Simulation summary

Task: estimate the r2SCAN result for ZrAg2Zn (space group P4mm).
Answer: electrons per atom (filled shells, Zr 4d) 3.4, band centre from the Fermi level (filled shells, Zr 4d) -1.62 eV, electrons per atom (filled shells, Ag 4d) 9.8, band centre from the Fermi level (filled shells, Ag 4d) -5.02 eV, electrons per atom (filled shells, Zn 3d) 9.9 and band centre from the Fermi level (filled shells, Zn 3d) -7.44 eV